Simulation summary

PBEsol (partly with r2SCAN force constants) + T-matrix and Boltzmann transport predicts that interstitial Mg in diamond-cubic Ge (space group Fd-3m) (charge +2, no free-carrier scattering, 1e20 defects/cm³) (remark: the same calculation in r2SCAN missed its lab check on dopants that give free carriers; the host's gap nearly or wholly closes in this functional) has a mean phonon-defect scattering rate (0.5 THz) of 0.0050 ns⁻¹, a mean phonon-defect scattering rate (1 THz) of 0.12 ns⁻¹, a mean phonon-defect scattering rate (1.5 THz) of 1.6 ns⁻¹, a mean phonon-defect scattering rate (2 THz) of 18 ns⁻¹, a mean phonon-defect scattering rate (3 THz) of 43 ns⁻¹ and a mean phonon-defect scattering rate (4 THz) of 110 ns⁻¹.
optB88-vdW//rev-vdW-DF2 gives the reaction RhCp(CO)2* → RhCp(CO)* + CO* on Al/Rh-terminated RhAl(110) (remark: this method puts whole depositions too far uphill) a reaction energy (each species adsorbed separately) of -0.70 eV.
optB88-vdW//r2SCAN+rVV10 gives the reaction Mo(CO)6 → Mo(CO)5* + CO* at a full inhibitor layer of butylphosphonic acid (bound by BuPO3H2 → PC4H10O3* + ½ H2; 5.4 per nm²), less one molecule per cell, on pristine W(110) (1.48 nm² periodic slab model) (remark: not checked against measurements; other bonds change too; the inhibitors move aside, over an unknown barrier; the reference layer relaxed to a lower form) a reaction energy (from the separated reactants to the adsorbed products) of -0.25 eV.
r2SCAN+rVV10 predicts that hexanethiol adsorbed on amorphous Al2O3 with 7.2 OH per nm² (1.11 nm² cell) (remark: crowded by its periodic images; one patch of a glass that a learned potential made; the slab has a lower form) has a change in the cell's dipole moment on adsorption (positive if its positive end points outward) of 0.22 e Å and a zero-point correction to the adsorption energy of 0.06 eV.
harmonic transition-state theory on rev-vdW-DF2 predicts that the decomposition of surface-bound SiH4 to surface-bound SiH3 and hydrogen adatom on Ru(10-11) (remark: this method missed its lab check on barriers; a stray imaginary mode, so a lower structure may lie near; it probably has a faster way to split; no saddle was found on the path; further bonds break past the saddle) has a log10 of the backward rate constant in s⁻¹ (300 °C, per site at unit coverages) of 5.2 and a log10 of the reaction probability per collision from the gas (300 °C) of 0.0.
HISS + transition-state theory with r2SCAN prefactors gives missing oxygen atom in amorphous In-Ga-Zn oxide with In, Ga and Zn in the atomic ratio 2:1:2 (161-atom cell, configuration 1) (remark: a learned potential made the glass; not checked against measurements; corrected for the glass's own relaxation) a log10 of the defect's diffusivity in cm²/s (charge +2, at 100 °C) of -20.7, a log10 of the defect's diffusivity in cm²/s (charge +2, at 200 °C) of -16.6, a log10 of the defect's diffusivity in cm²/s (charge +2, at 300 °C) of -13.9 and a log10 of the defect's diffusivity in cm²/s (charge +2, at 400 °C) of -12.1.
LAK + Landauer transport predicts that the asymmetric Σ3 [1-10] tilt grain boundary with (7 7 -11)/(-5 -5 13) boundary planes in fcc Ir (remark: the same calculation in r2SCAN missed its lab check) has a specific resistance of 0.664 fΩ m², a mean electron reflection probability (incident from the (7 7 -11) grain) of 55.6 %, a mean electron reflection probability (incident from the (-5 -5 13) grain) of 57.3 % and a Landauer conductance per area of 0.8497 ×10¹⁵ S/m².
rev-vdW-DF2 gives Rh(211): C2H2* → 2 CH* (remark: not checked against measurements) a reaction energy (each species adsorbed separately) of -0.29 eV.
scalar-relativistic CCSD(T) gives a neutral C atom interacting with a neutral Br atom in vacuum (energy: CM frame, scattering: classical, potential: repulsive part, state: lowest found) (remark: not checked against measurements) a momentum-transfer cross section (at 100 eV) of 2.47 Å², a momentum-transfer cross section (at 300 eV) of 1.37 Å², a momentum-transfer cross section (at 1000 eV) of 0.613 Å² and a momentum-transfer cross section (at 3000 eV) of 0.259 Å².
ωB97X-D3(BJ) gives gaseous Al(OiPr)2 (name: diisopropoxoaluminium) a zero-point energy of 5.391 eV.
HSE06 predicts that a Si dangling bond backed by two C and one N near the nitrided SiO₂/4H-SiC(112̄0) interface (0.6 Å into the 4H-SiC from interface 1, total charge 0, reaction: Si-F + H2O → Si-OH + HF) (remark: one path at one site in one model; an end point may not be fully relaxed; more than one step, with one saddle converged; the path dips below its start; the reactants have a lower arrangement; not checked against measurements) has a forward barrier of 1.16 eV.
r2SCAN+rVV10 predicts that the reaction [C4H4N]* + MoCl5 → Cl* + [C4H4N]MoCl4* at a full inhibitor layer of pyrrole (bound by pyrrole → C4H4N* + ½ H2; 4.6 per nm²) on pristine Mo(110) (1.54 nm² periodic slab model) (remark: an unconfirmed saddle) has a Bader charge of the reacting N atom at the transition state of -1.17 e and a Bader charge of the reacting Cl atom at the transition state of -0.62 e.
r2SCAN predicts that Mg on Zn's site next to interstitial O in InGaZnO4 (space group P2/m) (Ga and Zn ordered in rows, charge +2, C1 symmetry, atom: the defect's O, with 2 O, 1 In and 1 Mg as neighbours) has a single-atom (Einstein) wavenumber (stiffest axis, with all other atoms held) of 696 cm-1, a single-atom (Einstein) wavenumber (middle axis, with all other atoms held) of 531 cm-1 and a single-atom (Einstein) wavenumber (softest axis, with all other atoms held) of 316 cm-1.
PBEsol gives B/Ta co-substituted rutile TiO2 (1 B and 1 Ta per 8 f.u., each replacing one Ti) (most stable of the configurations tested, unstressed P1 structure, axes as in ideal rutile with a ≤ b) (remark: not checked against measurements) a lattice constant a of 4.612 Å, a lattice constant b of 4.712 Å, a lattice constant c of 2.912 Å, a volume per formula unit of 31.64 Å³ and a largest deviation of a cell angle from 90° of 0.6 degrees.
optB88-vdW//rev-vdW-DF2 gives Ni(CH2CHCH2)Cp adsorbed on Ni(111) (remark: the same calculation in rev-vdW-DF2 missed its lab check on binding energies) a harmonic free energy of adsorption at 10 Pa (200 °C) of 0.21 eV, a harmonic free energy of adsorption at 10 Pa (300 °C) of 0.47 eV and a harmonic free energy of adsorption at 10 Pa (400 °C) of 0.73 eV.
B3LYP-D4/C-PCM with no outer waters gives [Ga(CH3N5)2(OH)2(H2O)2]+ in aqueous media (octahedral, singlet, ligand bound by 2 ring N, protonated at ring N ×2; ligand, in any protonation state: 5-aminotetrazolate) a highest harmonic wavenumber of 3822 cm-1.
B2GP-PLYP-D3(BJ)//ωB97X-D3(BJ) predicts that the gas-phase dissociation RhCp(C2Me2)(CO) → Rh(C2Me2)(CO) + Cp (C2Me2: 2-butyne) (remark: not checked against measurements) has a bond dissociation energy at 0 K of 3.77 eV.
r2SCAN+rVV10 on rev-vdW-DF2 geometries gives an ordered monolayer of the phosphonic acid C11H23O3P (R-PO(OH)2 → RPO3H* + ½ H2, R = undec-10-enyl) on clean copper (111) surface (coverage 3.64 molecules nm⁻², 1 per surface cell) (remark: this kind of calculation missed its lab check; such changes were mostly too negative) a change in work function on coating of -0.77 eV.
RPBE gives the vacancy (VFe) in α-elemental iron (ground-state configuration along the migration path) (remark: this method missed its lab check) an isotropic principal value of the elastic dipole (positive if it expands the crystal) of -1.7 eV.
rev-vdW-DF2//r2SCAN+rVV10 gives SiHMe3 adsorbed on Si(100)-(2×1), with one F on each dimer atom (coverage 0.85 per nm², reacted: split into SiC3H9F (with F from the surface, unbound) and H (on Si), 1 Si-H bond opened) (remark: not checked against measurements; other products may be lower) a reactive adsorption energy from the gas (negative if exothermic) of -0.97 eV.
PBE0-D3(BJ) on r2SCAN+rVV10 geometries predicts that the reaction Si-O + CH3OH → Si-OCH3 + H-O of one molecule with one Si-O bond in Si27C18O45H54 model of organosilicate glass (SiCOH) with a methyl-to-silicon ratio of 2:3 (at one 1.63 Å bond selected for low transition-state and product energies, attacked Si coordinated by 4 O, leaving O by 2 Si, Si–O–Si angle 126°) (remark: the glass is a bond-switching model) has a theoretical gap of the cell at Γ (before the molecule comes) of 7.88 eV, a theoretical gap of the cell at Γ (with the molecule beside it, before it reacts) of 7.16 eV, a theoretical gap of the cell at Γ (at the transition state) of 7.90 eV and a theoretical gap of the cell at Γ (in the product) of 7.90 eV.
HSE06 predicts that monoclinic P21/c ZrO2 with 6.25% cation-site Al doping and 1.56% of O sites vacant for charge compensation (σ = 0, single SQS configuration, Zr30Al2O63) (remark: not checked against measurements) has a mean optical permittivity of 4.41.
r2SCAN+rVV10 predicts that the reaction O-H* + SiH(NMe2)3 → O-SiH(NMe2)2* + HNMe2 (SiH(NMe2)3 = tris(dimethylamino)silane) at a full inhibitor layer of (dimethylamino)trimethylsilane (bound by SiMe3(NMe2) + H* → SiC3H9* + C2H7N; 2.8 per nm²) on OH-terminated amorphous SiO2 (4.1 OH nm⁻²) (1.45 nm² periodic slab model) (remark: not checked against measurements; one patch of a glass that a learned potential made; the by-product is still bonded; the slab has a lower form) has a reaction energy (from the separated reactants to an intermediate that still holds the by-product) of 1.29 eV.
CCSD(T)//ωB97X-D3(BJ) predicts that the gas-phase dissociative ionization e⁻ + SiHEt → SiH⁺ + C2H5 + 2 e⁻ (remark: not checked against measurements) has a thermochemical threshold energy at 0 K of 10.83 eV.
ωB97M-V/SMD//B3LYP-D4 with no outer waters predicts that [Cu(C6H5O7)(H2O)3]⁻(aq) (octahedral, doublet, ligand bound by 1 alcohol OH and 2 carboxyl O, protonated at coordinated alcohol O; ligand, in any protonation state: citrate) has an intrinsic atomic orbital charge on Cu of 1.42 e, an intrinsic atomic orbital charge on the citrate ligand of -2.64 e, a mean intrinsic atomic orbital charge per water ligand of 0.07 e, an intrinsic atomic orbital charge on the most positive H of 0.437 e and a spin population on Cu of 0.77.
ωB97M-V/SMD//B3LYP-D4 with no outer waters gives the aqueous conversion of [Cu(OH)(H2O)5]²⁺ (octahedral, triplet) to [Cu(OH)(H2O)5]²⁺ (octahedral, singlet) (remark: not checked against measurements; a ligand is largely a radical, so the oxidation state is only formal) a standard Gibbs energy change at 25 °C of 68.5 kJ/mol.
PBEsol ΔSCF on r2SCAN geometries gives a complex of Sn at the Hf position and a F interstitial defect (Sn_Hf–F_i) in monoclinic hafnium(IV) oxide (space group P21/c) (charge -1, atom: F with 3 Hf at 2.13 to 2.66 Å and 7 O at 2.26 to 2.71 Å, part of the defect) (remark: such values missed their lab check, which had only other elements) a core-level F 1s binding-energy shift (relative to F on O's site at charge +1) of -2.22 eV.
r2SCAN gives P at the Nb position (PNb) in trigonal lithium metaniobate a Bader charge of the P atom (defect charge +4) of 3.88 e, a Bader charge of the P atom (defect charge +2) of 3.87 e and a Bader charge of the P atom (defect charge 0) of 3.86 e.
r2SCAN with semicore states gives an O atom (bonded to 1 In, 1 Ga and 1 Zn at 1.80 to 2.12 Å) in amorphous phase of In-Ga-Zn-O with 2:1:1 cation stoichiometry (quenched structure 6, no defects) (remark: such values missed their lab check; a learned potential made the glass) a quadrupole coupling C_Q of ¹⁷O of 5.21 MHz.
r2SCAN+rVV10 predicts that Hf0.5Zr0.5O2:Si (polar orthorhombic, Pca2_1) with Si on 6.25% of cation sites and 3.12% of O sites vacant, the vacancies uncompensated (σ = 0, Hf15Zr15Si2O62 SQS (one configuration), monodomain, direction 1 = longest axis, direction 3 = +P defined from the fluorite structure) (remark: the polar phase is strongly distorted; functionals disagree widely) has a clamped-ion piezoelectric constant e33 of 0.51 C/m² and an internal-strain part of the piezoelectric constant e33 of -1.98 C/m².
scalar-relativistic r2SCAN gives a neutral Be atom interacting with a neutral F atom in vacuum (lowest-lying state found, rV(r)/(Z_1Z_2) in atomic units) (remark: not checked against measurements) a screening function (0.6 Å apart) of 0.0801, a screening function (0.7 Å apart) of 0.0481, a screening function (0.8 Å apart) of 0.0248, a screening function (0.9 Å apart) of 0.00880, a screening function (1 Å apart) of -0.00186 and a screening function (1.1 Å apart) of -0.00878.
RPBE on r2SCAN+rVV10 geometries predicts that single Rh adatom on a free-standing h-BN monolayer containing a single N vacancy (remark: the same calculation in r2SCAN+rVV10 missed its lab check) has a binding energy (at its deepest site, against the free atom, positive if bound) of 6.64 eV, an energy relative to the free atom (at the transition state for passing through) of -2.40 eV, an energy relative to an adatom on the pristine sheet (at its deepest site) of -6.05 eV and an energy relative to an adatom on the pristine sheet (at the transition state for passing through) of -1.81 eV.